Compound; Space group; System; Theory; In displacement from the ideal lattice site [Å]
gallium(III) antimonide (GaSb); -; In on the Ga site (InGa), charge state q = 0; r2SCAN meta-GGA; 0.01
bromellite (beryllium monoxide); -; In on the Be site (InBe), in the q = +1 charge state; r2SCAN meta-GGA; 0.03
rutile germanium oxide; P42/mnm; In on the Ge site (InGe), in the q = -1 charge state; r2SCAN meta-GGA; 0.00
wurtzite GaN; P63mc; In on Ga's site, neutral; r2SCAN meta-GGA; 0.00
4H-SiC; P63mc; In on C's site, 4H polytype, hexagonal (h) C site, charge +2, 3 unpaired electrons; r2SCAN meta-GGA; 0.04
gallium monophosphide (GaP); -; In on the Ga site (InGa), charge state q = 0; r2SCAN meta-GGA; 0.00